formula	system	method	remark	out-of-plane potential step at electron sheet concentration n$_{s}$ = 3×10¹³ cm⁻² [mV]
a 3-layer stack of InSe in AbbA BccB CaaC stacking	sites lettered from the bottom, anions in capitals, doped by two symmetric gates, carriers at 300 K, atoms held fixed, steps are vacuum above minus below, each extrapolated to the plane midway between the outermost atoms	r2SCAN+rVV10	this method missed its lab check	-14.4